1. Rh self-diffusion along the coincidence interface of Rh(111) with bcc Ta(110), commensurate 6:5 supercell, rotated 19.5°, with Ta strained -0.4%/-2.4%: RPBE (remark: the same calculation in r2SCAN missed its lab check; an idealized interface; metastable, as the host can rebuild around the defect; the defect probably lies lower away from the interface) SIA formation energy of Rh 3.50 eV
2. Rh self-diffusion along the coincidence interface of Rh(111) with O-terminated α-quartz SiO2(0001), 13:4 heterointerface supercell, azimuthal angle 13.9°, misfit strain of -1.5% and -1.5% accommodated in SiO<sub>2</sub>: DFT (r2SCAN) (remark: this method missed its lab check; an idealized interface; metastable, as the host can rebuild around the defect) SIA formation energy of Rh 0.81 eV
3. Rh self-diffusion along the coincidence interface of Rh(111) with Ti(0001), commensurate 16:13 supercell, rotated 13.9°, with Ti strained 1.6%/1.6%: RPBE (remark: the same calculation in r2SCAN missed its lab check; an idealized interface; metastable, as the host can rebuild around the defect; the defect probably lies lower away from the interface) SIA formation energy of Rh 0.56 eV